Relaxed structures from a DFT study of the ligand transfer F* + Sn(CH3)4 → CH3* + SnF(CH3)3, which hands CH3 to a top Hf atom (originally bonded to 6 F) on HfF4(100)

They can include metastable forms and reference structures, such as a clean host or a free molecule. Learned potentials proposed many of the starting structures, and made any amorphous part.

A slab (C4F128H12Hf32Sn), relaxed in r2SCAN+rVV10 with the first 54 atoms held:
177
Lattice="12.5099 0 0 -3.1301 12.1119 0 0 0 32.5" pbc="T T F"
F 6.862 3.337 6
F -0.847 4.198 6.009
F -0.958 9.393 6
F 3.844 10.254 6.009
F 12.185 1.041 6.611
F 3.534 3.062 6.595
F 4.365 7.097 6.611
F 8.224 9.118 6.595
F 9.27 5.714 6.898
F 1.45 11.769 6.898
F 7.005 0.626 7.086
F -0.815 6.682 7.086
F 9.272 3.13 7.294
F 1.452 9.186 7.294
Hf 7.364 2.529 7.61
Hf 10.753 4.718 7.566
Hf -0.456 8.585 7.61
Hf 2.933 10.774 7.566
F 1.586 2.205 8.095
F 6.276 8.261 8.095
F 4.196 5.037 8.199
F 8.885 11.093 8.199
F 5.468 2.561 8.308
F 10.158 8.617 8.308
F 11.482 2.902 8.389
F 3.661 8.958 8.389
Hf -0.117 1.059 8.47
Hf 3.429 3.119 8.461
Hf 4.573 7.115 8.47
Hf 8.118 9.175 8.461
F 7.421 4.031 8.985
F -0.319 5.206 9.028
F -0.399 10.087 8.985
F 4.371 11.262 9.028
F 1.973 4.347 9.243
F 6.662 10.404 9.243
F 10.512 0.708 9.254
F 3.602 1.217 9.28
F 8.157 1.512 9.276
F 6.129 6.044 9.302
F 2.691 6.764 9.254
F 8.292 7.274 9.28
F 0.337 7.568 9.277
F -1.691 12.1 9.302
F 9.638 5.04 9.384
F 1.818 11.096 9.384
F 0.243 1.979 10.409
F 4.248 3.604 10.396
Hf 7.881 5.522 10.368
Hf 1.084 5.927 10.354
F 4.932 8.034 10.41
F 8.938 9.661 10.396
Hf 0.06 11.578 10.368
Hf 5.774 11.983 10.354
F 7.156 0.315 11.425
F 0.612 4.2 11.448
F 6.283 4.603 11.408
F 2.779 5.404 11.419
F -0.661 6.346 11.417
F -1.529 10.651 11.411
F 7.474 11.463 11.407
F 4.67 0.392 11.498
F 2.292 0.923 11.518
F 9.423 1.51 11.532
F 8.656 3.91 11.469
F 9.35 6.437 11.52
F 6.979 6.984 11.51
F 1.63 7.573 11.504
F 0.843 9.969 11.459
F 5.3 10.263 11.452
F 0.015 0.387 12.345
Hf 0.916 2.279 12.339
Hf 4.386 4.43 12.317
Hf 5.608 8.324 12.332
Hf 9.078 10.482 12.303
F 2.787 3.085 12.362
F 4.69 6.451 12.355
F 7.471 9.147 12.36
F 5.164 2.569 12.747
F 11.421 2.559 12.722
F 3.604 8.636 12.707
F 9.851 8.623 12.734
F -0.27 8.119 13.044
Hf 5.952 0.71 13.116
F 7.545 2.066 13.147
Hf 9.427 2.877 13.136
F 10.356 4.746 13.069
Hf 10.659 6.764 13.125
Hf 1.606 8.913 13.105
F 2.495 10.806 13.079
F 0.899 3.632 13.93
F 5.713 4.767 13.911
F 5.585 9.669 13.927
F -2.117 10.807 13.92
F 4.456 11.821 13.94
F 3.998 0.498 13.964
F 9.725 0.987 14.032
F 1.621 1.226 14.029
F 8.103 4.207 14.02
F 3.182 4.9 13.982
F -0.223 5.805 13.993
F 8.752 6.582 14.04
F 1.909 7.051 14.03
F 6.335 7.278 14.017
F 0.256 10.189 14.046
F 7.867 10.989 13.951
F -1.7 7.572 15.038
F 2.392 9.266 15.039
F 6.03 1.4 15.073
F 10.189 3.2 15.059
Hf 1.462 5.267 15.124
Hf 7.151 5.696 15.117
Hf 6.12 11.326 15.053
Hf -0.67 11.735 15.079
F 7.063 9.735 15.983
F 0.671 0.02 16.097
F 8.281 0.752 16.145
F 2.279 3.603 16.068
F 5.366 6.029 16.115
F 1.12 11.234 16.141
F 6.733 3.88 16.16
F -0.169 4.441 16.179
F 8.899 5.203 16.229
F 0.528 6.872 16.197
F -1.1 10.005 16.241
F 4.554 10.434 16.163
F 10.578 0.018 16.434
F 2.868 1.125 16.428
F 2.814 6 16.445
F 7.513 7.222 16.436
Hf 2.66 10.102 16.91
Hf 6.862 1.989 16.986
Hf 10.457 4.109 16.992
Hf -0.943 8.069 16.982
F 9.551 8.411 17.104
F 11.504 2.28 17.175
F 4.877 2.453 17.208
F 3.531 8.314 17.165
F 8.774 2.883 17.254
F 10.899 6.13 17.341
F 0.951 9.023 17.337
F 3.061 12.103 17.348
Hf 12.015 0.425 17.821
Hf 7.611 8.85 17.833
Hf 2.817 2.622 17.902
Hf 4.37 6.399 17.944
F 5.776 7.955 18.085
F 9.002 10.557 18.079
F 3.644 4.47 18.241
F 1.316 1.024 18.386
H 7.049 5.525 18.436
F 1.254 3.538 18.517
F 6.558 10.353 18.469
F 6.944 1.972 18.868
F 10.492 4.054 18.865
F -0.968 8.248 18.863
F 2.777 10.1 18.922
C 6.099 5.445 18.978
H 5.953 4.393 19.234
F 11.167 0.681 19.476
F 3.563 1.904 19.493
F 3.416 6.984 19.495
F 8.163 8.117 19.483
H 6.271 5.98 19.921
H 5.551 9.915 20.493
H 0.59 8.723 20.593
H 6.382 0.474 20.771
H 5.054 8.27 20.98
Sn 2.936 9.933 21.044
H 4.663 0.136 21.051
C 4.963 9.33 21.2
H 1.72 7.548 21.301
C 1.345 8.566 21.364
C 2.547 11.999 21.358
H 5.318 9.533 22.211
H 0.896 8.749 22.34
H 5.803 0.131 22.413

A slab (CF127H3Hf32), relaxed in r2SCAN+rVV10 with the first 54 atoms held:
163
Lattice="12.5099 0 0 -3.1301 12.1119 0 0 0 32.5" pbc="T T F"
F 6.862 3.337 6
F -0.847 4.198 6.009
F -0.958 9.393 6
F 3.844 10.254 6.009
F 12.185 1.041 6.611
F 3.534 3.062 6.595
F 4.365 7.097 6.611
F 8.224 9.118 6.595
F 9.27 5.714 6.898
F 1.45 11.769 6.898
F 7.005 0.626 7.086
F -0.815 6.682 7.086
F 9.272 3.13 7.294
F 1.452 9.186 7.294
Hf 7.364 2.529 7.61
Hf 10.753 4.718 7.566
Hf -0.456 8.585 7.61
Hf 2.933 10.774 7.566
F 1.586 2.205 8.095
F 6.276 8.261 8.095
F 4.196 5.037 8.199
F 8.885 11.093 8.199
F 5.468 2.561 8.308
F 10.158 8.617 8.308
F 11.482 2.902 8.389
F 3.661 8.958 8.389
Hf -0.117 1.059 8.47
Hf 3.429 3.119 8.461
Hf 4.573 7.115 8.47
Hf 8.118 9.175 8.461
F 7.421 4.031 8.985
F -0.319 5.206 9.028
F -0.399 10.087 8.985
F 4.371 11.262 9.028
F 1.973 4.347 9.243
F 6.662 10.404 9.243
F 10.512 0.708 9.254
F 3.602 1.217 9.28
F 8.157 1.512 9.276
F 6.129 6.044 9.302
F 2.691 6.764 9.254
F 8.292 7.274 9.28
F 0.337 7.568 9.277
F -1.691 12.1 9.302
F 9.638 5.04 9.384
F 1.818 11.096 9.384
F 0.243 1.979 10.409
F 4.248 3.604 10.396
Hf 7.881 5.522 10.368
Hf 1.084 5.927 10.354
F 4.932 8.034 10.41
F 8.938 9.661 10.396
Hf 0.06 11.578 10.368
Hf 5.774 11.983 10.354
F 7.156 0.323 11.411
F 8.665 3.903 11.448
F 6.286 4.599 11.41
F 2.777 5.397 11.415
F -0.666 6.361 11.405
F -1.534 10.656 11.409
F 7.468 11.456 11.415
F 4.668 0.392 11.497
F 2.29 0.925 11.52
F 9.431 1.507 11.527
F 0.61 4.202 11.453
F 9.348 6.445 11.508
F 6.977 6.978 11.522
F 1.622 7.566 11.522
F 0.842 9.978 11.477
F 5.297 10.261 11.456
F 0.005 0.389 12.34
Hf 0.915 2.273 12.333
Hf 4.385 4.427 12.312
F 4.687 6.448 12.342
Hf 5.604 8.326 12.334
Hf 9.076 10.484 12.308
F 2.786 3.083 12.373
F 7.471 9.14 12.366
F 5.17 2.569 12.742
F 11.426 2.568 12.716
F 3.604 8.634 12.712
F 9.859 8.631 12.723
Hf 5.96 0.708 13.111
F 7.553 2.07 13.143
Hf 9.432 2.874 13.123
F 10.352 4.754 13.055
Hf 10.654 6.772 13.107
F -0.266 8.126 13.069
Hf 1.612 8.924 13.136
F 2.506 10.812 13.089
F 0.897 3.62 13.935
F 5.694 4.765 13.913
F -0.216 5.789 13.94
F 5.592 9.654 13.945
F -2.112 10.818 13.918
F 4.497 11.821 13.898
F 3.989 0.512 13.962
F 9.751 0.989 14.032
F 1.591 1.225 14.037
F 8.1 4.236 13.953
F 3.172 4.919 13.974
F 8.738 6.604 14.013
F 1.91 7.048 14.038
F 6.291 7.264 14.036
F 7.872 10.968 13.972
F 0.268 10.212 14.062
F 10.161 3.22 15.047
F -1.712 7.537 15.026
F 6.052 1.352 15.053
Hf 1.426 5.268 15.078
Hf 7.162 5.682 15.083
F 2.388 9.262 15.056
Hf 6.119 11.324 15.065
Hf -0.67 11.75 15.087
F 8.303 0.772 16.131
F 2.321 3.689 16.064
F 6.796 3.823 16.074
F 7.024 9.746 16.053
F -0.175 4.426 16.156
F 8.876 5.204 16.222
F 5.465 5.888 16.223
F 0.493 6.821 16.169
F -1.081 10.008 16.223
F 4.519 10.484 16.162
F 1.097 11.301 16.195
F -2.452 12.077 16.151
F 2.811 1.179 16.411
F 2.779 6.096 16.439
F 7.513 7.248 16.395
F 10.571 0.028 16.459
Hf 6.881 1.999 16.978
Hf 10.454 4.118 16.986
Hf -0.94 8.076 16.968
Hf 2.632 10.191 16.982
F 11.509 2.287 17.126
F 4.871 2.433 17.051
F 9.562 8.496 17.066
F 3.649 8.353 17.196
F 0.965 8.969 17.23
F 8.809 2.88 17.28
F 10.865 6.137 17.317
F 6.209 0.073 17.389
Hf 12.015 0.461 17.827
Hf 4.181 6.529 17.85
Hf 2.928 2.692 17.874
Hf 7.612 8.749 17.865
F 4.066 4.513 18.128
F 8.789 10.578 18.146
F 5.934 7.377 18.325
F 1.26 1.274 18.355
F 6.291 9.952 18.54
F 1.576 3.859 18.555
F 6.828 2.262 18.833
F -0.949 8.227 18.836
F 10.573 4.051 18.852
F 2.663 10.104 18.856
F 11.11 0.753 19.44
F 3.653 1.94 19.435
F 8.329 7.995 19.431
H 2.269 6.221 19.77
C 3.249 6.717 19.785
H 3.098 7.762 20.078
H 3.825 6.228 20.579
